DFT results

Q: What does r2SCAN give for Sn3GeS2Se6 [P3m1]?
A: The mean electron mass is 0.48 m_e.

Task: estimate the r2SCAN+rVV10 result for tin sesquiselenide [P$\bar{3}$m1].
Answer: lowest optical phonon at the zone centre (negative if imaginary) 29.86 cm⁻¹